According to a mean-field microkinetic model on r²SCAN+rVV10//rev-vdW-DF2 (worse than guessing on published processes), thermal PtSi ALD on PtSi(011) (Si termination, b < a < c) with Pt(PF3)4 as the precursor and Si2Cl6 followed by H2 as co-reactants (doses: 10 Pa for 2 s then 100 Pa for 10 s then 100 Pa for 10 s, with 5 s purges) (remark: this model missed its lab check; growth from the precursor alone may be false; saturation is unsure, as dense layers rebuild the surface; unlimited, CVD-like growth from an endless supply of gas, off the film's composition, with solid Pt5P2 favoured) has a net growth per cycle (GPC) of Pt at 400 °C of 5.1 atoms/nm² and a net growth per cycle (GPC) of Si at 400 °C of 0.00 atoms/nm².